DFT results

Lu2Si2O7(1 0 0) in P43212, terminated by O (out of LuSiO2) over a half-occupied layer of O, a half-occupied layer of O and LuSiO, from the bulk band edges by DFT-r2SCAN => IP 8.47 eV
SrNi(CN)4·5H2O(0 1 0) in C2/m, terminated by 2 H over 2 H and 2 N, from the bulk band edges by r2SCAN+rVV10 => IP 6.28 eV
HgCd3Te4 in P-4m2, (114) surface, ending in HgCd3Te4 over HgCd3Te4, from the bulk band edges by r2SCAN+rVV10 => IP 5.38 eV
Ca6FeN5 in P63/mcm, (10-12) surface, ending in Ca over N, Ca, N, Ca and N, from the bulk band edges by DFT-HSE06 => IP 2.34 eV
Ca2O(SO4) in C2/m, (0 0 1) facet, terminated by O over OS, from the bulk band edges by DFT-r2SCAN => IP 6.35 eV
C12H12CdN12(1 0 1) in P-1, terminated by a half-occupied layer of N over C, a half-occupied layer of N and C, from the bulk band edges by DFT-HSE06 => IP 7.17 eV
NaUO3(1 0 0) in Pnma, terminated by 2 O over NaO, from the bulk band edges by DFT-HSE06 => IP 5.86 eV
PrSiP3(1 1 0) in Pna21, terminated by Pr over P, Pr, SiP, SiP2, P, Si, 4 P, P and PrP2, from the bulk band edges by DFT-r2SCAN (remark: 4f levels left out) => IP 4.41 eV
BaSrCu2S2F2(1 0 0) in P4mm, terminated by SrCuSF over BaCuSF, from the bulk band edges by DFT-r2SCAN => IP 3.65 eV
Ag2GaBSe4(1 1 0) in I-4, terminated by Se over AgB, from the bulk band edges by DFT-r2SCAN => IP 5.66 eV
AgAlTeSe(1 1 -1) in Cc, terminated by Ag over Se, from the bulk band edges by r2SCAN+rVV10 => IP 5.47 eV
Cs2(UO2)2(SO4)3 in P-421m, (001) surface, ending in half a plane of Cs over Cs, from the bulk band edges by DFT-r2SCAN => IP 6.18 eV
Ba3Al2S6(0 1 0) in C2/c, terminated by Ba over 2 S, from the bulk band edges by r2SCAN+rVV10 => IP 4.01 eV
PbZrO3(1 1 0) in I4/mcm, terminated by O over Zr2O2, from the bulk band edges by DFT-r2SCAN => IP 5.09 eV
FeSi2 in Cmce, (100) surface, ending in Fe over 4 Si, from the bulk band edges by DFT-r2SCAN => IP 4.43 eV; vs measured: FeSi2 (β, Cmce): ionisation energy = 4.71 eV (n-type film, epitaxial on Si(111), photoelectron threshold)
K2CdPb(0 0 1) in Cmcm, terminated by K2Pb over Cd, from the bulk band edges by DFT-HSE06 => IP 2.86 eV
AgGaGeSe4(0 0 1) in I-4, terminated by 2 Se over AgGa, from the bulk band edges by DFT-HSE06 => IP 6.37 eV
Y4Si2O7S3(0 0 1) in I41/amd, terminated by a half-occupied layer of S over 4 O, from the bulk band edges by DFT-r2SCAN => IP 6.24 eV
dolerophanite (Cu2O(SO4)), (1 1 -1) facet, terminated by a half-occupied layer of Cu over O, O, S and CuO2, from the bulk band edges by DFT-r2SCAN => IP 6.86 eV
HgCdSe2 in I-42d, (102) surface, ending in HgCdSe2 over HgCdSe2, from the bulk band edges by DFT-HSE06 => IP 6.00 eV
rhombohedral BaBiO3(11-20), terminated by O over O and O, from the bulk band edges by DFT-r2SCAN => IP 4.78 eV
Ba3Cu3Sc4O12(1 0 0) in I4/mcm, terminated by 2 O over Cu, from the bulk band edges by DFT-HSE06 => IP 6.98 eV
Sr(SCN)2(1 0 0) in C2/c, terminated by S over C, from the bulk band edges by DFT-HSE06 => IP 7.32 eV
CsTaB2O6(0 1 0) in Pmn21, terminated by O over Cs and Ta, from the bulk band edges by DFT-r2SCAN => IP 5.87 eV